Computed values

Calculations on the (110) surface of tetragonal Sr4AuGa (P4/mmm) (10.9 Å film) with PET-MAD-S 1.6 (machine-learned potential) yield a surface energy of 0.50 J/m^2.
With GGA-PBEsol, we obtain for Sn substituting for Ni in trigonal Ti3NiS6 (P-31c) (1 in 4) an energy of substitution of 0.34 eV.
Calculations on La substituting for Ta (site 2 of 2) in 1T'-TaTe2 (C2/m) (16.7% La) with HSE06+D3(BJ) yield a N(E) within ~0.4 eV of EF of 0.403 states/eV per atom.
Calculations on monoclinic SrTiF5 (C2/c) with vdW-DF-cx yield a largest on-site spin moment of 0.918 μ_B.
With PET-OMAD-S (machine-learned potential), we obtain for tetragonal CdZnS2 (I-42d) a V/N of 21.8 Å3/atom.
Calculations on the (101) surface of tetragonal CaNi4Sn2 (I4/mcm) (5.4 Å film) with GGA-PBEsol yield a surface energy of 1.35 J/m^2.
With DFT-LDA, we obtain for SnGe13 (Imm2) a N(E) within ~0.4 eV of EF of 0.055 states/eV per atom.
With GGA-PBEsol, we obtain for cubic RuFeAl2 (Fm-3m) an E_form of -0.49 eV per atom.
Calculations on ZrTi2VSi8 (Amm2) with r2SCAN meta-GGA yield a cell parameter a of 7.137 Å, a lattice parameter b of 3.546 Å and a c-axis length of 13.76 Å.
With mBEEF, we obtain for a neutral Ni-on-Ti antisite in hexagonal TiNi2Al (P63/mmc) (32-atom cell, from the pure elements) (remark: doubtful: it includes the strain energy of another functional's geometry) an energy of formation of 2.06 eV.
With r2SCAN meta-GGA, we obtain for hexagonal Sc6CrTe2 (P-62m) a cell parameter a of 7.652 Å and a c-axis length of 3.943 Å.
Calculations on Zn substituting for Al in rhombohedral BaSrPdAl (R3m) (1 in 7) with GGA-PBEsol yield an energy of substitution of 0.07 eV.